Simulation summary

At the r2SCAN level, F<sub>C</sub>–N<sub>C</sub> in 4H-SiC [P6<sub>3</sub>mc, No. 186] (4H polytype, charge state 0, at the C site with 4 Si neighbors at 1.89 Å and the C site with 4 Si neighbors at 1.88–1.90 Å) shows an atoms-in-molecules (AIM) charge of one silicon atom 1.7 Å from the defect's center of 1.96 e, an atoms-in-molecules (AIM) charge of one silicon atom 2.1 Å from the defect's center of 2.81 e, an atoms-in-molecules (AIM) charge of one silicon atom 2.3 Å from the defect's center of 2.29 e, an atoms-in-molecules (AIM) charge of one carbon atom 2.5 Å from the defect's center of -2.69 e, an atoms-in-molecules (AIM) charge of one silicon atom 2.6 Å from the defect's center of 1.90 e and an atoms-in-molecules (AIM) charge of one carbon atom 2.8 Å from the defect's center of -2.76 e.

According to HISS, a Tc-for-Ga substitution in InGaZnO₄ (IGZO) [P2/m] (ordered-cation model, N↑ − N↓ equivalent to 3 μB at q = +1 and 4 μB at q = 0) (remark: such values missed their lab check) has a structural relaxation energy of the q = +1 state from the atomic positions of the q = 0 state of 1.51 eV, a Huang–Rhys S of the final charge state +1 after a vertical transition at the geometry of charge state 0 of 36, a ħω_eff, charge state q = +1, along the +1/0 configuration coordinate of 38 meV, a structural relaxation energy of the q = 0 state from the atomic positions of the q = +1 state of 1.51 eV, a Huang–Rhys S of the final charge state 0 after a vertical transition at the geometry of charge state +1 of 42 and a ħω_eff, charge state q = 0, along the +1/0 configuration coordinate of 33 meV.

According to r2SCAN + a Boltzmann size-effect model, Mo (single-crystalline, (110) top surface, in-plane current with I ⟂ [1-11], specularity parameter p = 0 at all surfaces) has a film resistivity ρ at t = 5 nm, T = 295 K of 10.2 micro-ohm cm, a film resistivity ρ at t = 10 nm, T = 295 K of 8.07 micro-ohm cm and a film resistivity ρ at t = 20 nm, T = 295 K of 6.75 micro-ohm cm.

According to HSE06 on r2SCAN geometries, an H atom (neighbours Zn at 1.73 Å (which has 3 O), In at 1.90 Å (5 O); nearest O at 2.74 and 2.83 Å) at an O vacancy holding one H (charge 0; as H on metal; the missing O was bonded to 3 In; nearest metals In at 1.9 Å, In at 2.1 Å, In at 2.5 Å, Zn at 2.6 Å and In at 3.6 Å) in non-crystalline In–Ga–Zn oxide with [In]:[Ga]:[Zn] = 3:1:1 (remark: not checked against measurements; a learned potential made the glass; this form is never the stable one in HSE06) has a ¹H Fermi contact hyperfine coupling of 111 MHz, a principal value of A(¹H) with the smallest magnitude of 107 MHz, a principal hyperfine parameter A<sub>ii</sub> of ¹H (second largest in magnitude) of 109 MHz and a principal value of A(¹H) with the largest magnitude of 118 MHz.

At the r2SCAN with semicore states level, an In atom (bonded to 4 O at 2.03 to 2.15 Å) in amorphous In-Zn oxide (In:Zn = 1:2) (defect-free, quenched sample 2) (remark: such values missed their lab check, which had only other elements; a learned potential made the glass) shows a C_Q(¹¹⁵In) of 230 MHz.

At the r2SCAN + T-matrix and Boltzmann transport level, the point defect Ru<sub>Ga</sub> in GaN (charge state +1, free-carrier scattering neglected, defect concentration 1 × 10²⁰ cm⁻³, directionally averaged) (remark: this method missed its lab check on dopants that give free carriers; the defect's scattering is probably a little low) shows a lattice thermal conductivity at 300 K with a boundary scattering length of 20 nm of 17.2 W/(m·K), a lattice thermal conductivity at 300 K with a boundary scattering length of 100 nm of 39.3 W/(m·K) and a lattice thermal conductivity at 300 K with a boundary scattering length of 1000 nm of 78.9 W/(m·K).

According to ωB97M-V//r2SCAN+rVV10, the reaction Hf* + 4 F* + 4 Sn(acac)2(g) → Hf vacancy + Hf(acac)4(g) + 4 SnF(acac)(g) at a top Hf atom (originally bonded to 6 F) on amorphous HfF4 (1.39 nm² cell) (remark: r2SCAN+rVV10 missed its lab check on which materials etch; one site of one small amorphous model) has an overall ΔE per removed atom of 2.02 eV.

According to r2SCAN, an In atom (bonded to 6 O; 3.68 Å from the defect) at an O vacancy holding one H (charge +1; as H on metal; the missing O was bonded to 1 In, 1 Ga and 2 Zn; nearest metals In at 2.0 Å, Zn at 2.3 Å, Zn at 2.4 Å, Ga at 2.7 Å and Zn at 3.5 Å) in amorphous In-Ga-Zn oxide (In:Ga:Zn = 1:1:2) (remark: not checked against measurements; a learned potential made the glass; includes a lasting rearrangement of the glass; without the cell's charged background, about 0.2 eV higher per unit of positive charge; with the core hole its sign may differ) has an initial-state In 1s binding energy relative to the average for indium in the defect-free film of -0.15 eV and a defect-induced initial-state shift in the In 1s binding energy of the same atom of 0.09 eV.

At the rev-vdW-DF2 on r2SCAN+rVV10 geometries level, one H2 molecule on free-standing graphene with a divacancy (remark: r2SCAN+rVV10 missed its lab check on the few such cases measured; the molecule can also react with the sheet) shows an adsorption energy E<sub>ads</sub> in the physisorbed state (negative when bound) of -0.056 eV.

According to PW6B95-D3(BJ)//ωB97X-D3(BJ), the homogeneous gas-phase silylation step Rh(CH<sub>2</sub>CHCH<sub>2</sub>)<sub>3</sub> + SiH<sub>2</sub>Cl<sub>2</sub> → Rh(CH<sub>2</sub>CHCH<sub>2</sub>)<sub>2</sub>(SiHCl<sub>2</sub>) + CH<sub>3</sub>CHCH<sub>2</sub> (remark: not checked against measurements) has an enthalpy of reaction at 298 K of -86.3 kJ mol⁻¹.

At the transition-state theory on r2SCAN+rVV10 level, the reaction Ru(chd)(CO)3 → Ru(chd)(CO)2* + CO (Ru(chd)(CO)3 = tricarbonyl(1,3-cyclohexadiene)ruthenium) on amorphous HfO<sub>2</sub> with 6.7 OH per 100 Å² of surface (10 Pa gas pressure, 1.19 nm² cell) (remark: this method missed its lab check on sticking probabilities; one patch of a glass that a learned potential made) shows an Arrhenius parameter E<sub>a</sub> for the rate constant from the adsorbed state at 250 °C of 1.42 eV, a log10 of the frequency factor for reaction of the adsorbed molecule in s⁻¹ at 250 °C of 12.8, a log k (base 10, k in s⁻¹) for the surface reaction from the adsorbed state at 250 °C of -0.9, a base-10 logarithm of the reverse rate coefficient in s⁻¹ at 250 °C of 10.4 and a log10 of the reactive sticking probability at 250 °C of -9.7.

According to r2SCAN+rVV10, the reaction HfCl4 → HfCl3* + Cl* at a full inhibitor layer of ethanethiol (bound by EtSH → C2H5S* + ½ H2; 6.1 per nm²), less one molecule per cell, on bare tungsten(110) (1.48 nm² periodic slab model) (remark: not checked against measurements) has an energy of the adsorbed products relative to the separated reactants of -1.64 eV.

At the r2SCAN with a full core hole level, the mean spectrum of 8 random O atoms in amorphous ternary oxide containing indium and gallium in a mole ratio of 3 to 1 (quenched sample no. 3, free of defects, convolved with a 1 eV broadening function, energies calibrated on the observed peak of ZnO) (remark: not checked against measurements; a learned potential made the glass) shows a σ<sub>peak</sub> (O K-edge absorption, 1st of 2 peaks) of 1.03 Mb and an O K-edge XANES peak height (absolute cross section, 2nd of 2 peaks) of 0.67 Mb.

At the rev-vdW-DF2 level, the band of the bend of GeH bonded to three Ge (6 modes per cell) at the reacting site after the step Ge-H* + Hf(NMe2)4 → Ge-Hf(NMe2)3* + HNMe2 on Ge(100)-(2×1), with one H on each dimer atom (1.3 nm² cell) (remark: the product may have lower forms) shows an intensity-weighted harmonic frequency ΣI_iω_i/ΣI_i of 522 cm-1.

At the scalar-relativistic r2SCAN level, the Cu–Re pair (neutral atoms, isolated) (lowest electronic state found, unrestricted calculation) shows an expectation value of the total spin-squared operator S² at r = 0.35 Å of 0.00, an expectation value of the total spin-squared operator S² at r = 0.4 Å of 0.00, an expectation value of the total spin-squared operator S² at r = 0.45 Å of 0.00, an expectation value of the total spin-squared operator S² at r = 0.5 Å of 0.00, an expectation value of the total spin-squared operator S² at r = 0.6 Å of 2.49 and an expectation value of the total spin-squared operator S² at r = 0.7 Å of 2.04.

According to r2SCAN, an O atom (bonded to 1 In and 2 Ga; to 2 In and 2 Ga without the defect; 2.44 Å from the defect) at an O vacancy holding two H (charge +2; as one H on metal and a hydroxyl; the missing O was bonded to 1 In and 3 Ga; nearest metals Ga at 1.9 Å, Ga at 2.2 Å, Ga at 2.3 Å, In at 2.5 Å and Ga at 3.6 Å) in amorphous ternary oxide containing indium and gallium in a mole ratio of 1 to 5 (remark: not checked against measurements; a learned potential made the glass; without the cell's charged background, about 0.2 eV higher per unit of positive charge; with the core hole its sign may differ) has an initial-state O 1s binding energy relative to the average for oxygen in the defect-free film of 0.86 eV and a defect-induced initial-state shift in the O 1s binding energy of the same atom of 0.46 eV.